{"compound": "Ba₄BiSb₃O₁₂", "space_group": "R-3, rhombohedral", "method": "r²SCAN", "enthalpy of formation [eV atom⁻¹]": -2.22}
{"compound": "Mn3Fe3GaSiB", "space_group": "P-6", "method": "r²SCAN", "enthalpy of formation [eV atom⁻¹]": -0.25}
{"compound": "BaPrCuS₃", "space_group": "Pnma, orthorhombic", "method": "r2SCAN+rVV10", "enthalpy of formation [eV atom⁻¹]": -1.95}
{"compound": "Li₅Sn₂Bi", "space_group": "P4/nmm, tetragonal", "method": "r²SCAN", "enthalpy of formation [eV atom⁻¹]": -0.44}